Calculated properties

[r2SCAN on HSE06 geometries] diamond cubic silicon (Fd-3m, #227), N interstitial defect, charge 0, spin 1/2, about Cs symmetry, nucleus: Si with 1 N at 1.78 Å and 4 Si at 2.33 to 2.65 Å, 2.65 Å from the atom with the most spin: net spin on the atom (in its Voronoi cell) = 0.022 electrons